When CSi3Ta3V2 [#193] is calculated with DFT-PBE, the E_f is -0.65 eV/atom.